With RPBE on rescaled r²SCAN geometries, we obtain for (111) cleavage through a layer of substitutional Pb on Cu sites in Cu (#225) (4.52 Pb per nm² or 1 per 4 primitive cells of the plane, neutral cell, cut between atomic planes 2.06 Å apart) (remark: the same calculation in r2SCAN missed its lab check) a change in the relaxed work of separation per Pb atom (its segregation energy from the crystal to the new surface, negative if it embrittles) of -2.15 eV and a relative change in the relaxed work of separation (from the pure crystal's) of -66.2 %.